{"compound": "an interstitial O2 molecule in amorphous In-Ga-Zn oxide (In:Ga:Zn = 1:2:1)", "system": "at a site beside a void where it rests at charge 0 as a triplet O2 molecule, with O bonded to In at 2.59 Å, and O bonded to In at 2.45 Å", "method": "HSE06 (relaxed in HSE06)", "remark": "a learned potential made the glass; not checked against measurements, and a related check on crystals missed; one site in one model; includes a lasting rearrangement of the glass", "effective Hubbard correlation energy U of the defect [eV]": 0.90}
{"compound": "zinc blende Al₀.₆₇Sc₀.₃₃N doped with 16.7% B on the cation sites", "system": "stress-free, Al₂₄Sc₁₆B₈N₄₈ SQS supercell, one configuration", "method": "HSE06 on r2SCAN+rVV10 geometries", "remark": "this method missed its lab check", "calculated band-gap energy (counting any defect levels) [eV]": 2.74}